Simulation summary

Crystal & System & Functional & Remark & Result \\
\hline
Si(100)-(2×1), with one H on each dimer atom & reaction Si-H* + GeH4 → Si-GeH3* + H2, 1.18 nm² cell & r²SCAN+rVV10 & not checked against measurements & reaction energy (from the separated reactants to the separated products, with the product in its lowest form found) -0.30 eV \\
gaseous Se(vinyl)⁻ & singlet, anion of: vinylselenium & ωB97X-D3(BJ) & - & Se(center)–C(ligand) distance 1.885 Å \\
dissociative electron attachment to gas-phase GeF$_{3}$(OH) forming OH⁻ and GeF$_{3}$ & - & ωB97M-V//ωB97X-D3(BJ) & not checked against measurements & minimum energy thermochemically required for the reaction at 0 K 2.63 eV \\
CH4 adsorbed on Si-terminated NbSi2(10-12) & - & detailed balance with unit sticking on r²SCAN+rVV10//rev-vdW-DF2 & the same calculation in rev-vdW-DF2 missed its lab check on binding energies & log₁₀ of the desorption rate coefficient in s⁻¹ at 200 °C 11.4; log₁₀ of the desorption rate coefficient in s⁻¹ at 300 °C 11.5; log₁₀ of the desorption rate coefficient in s⁻¹ at 400 °C 11.5 \\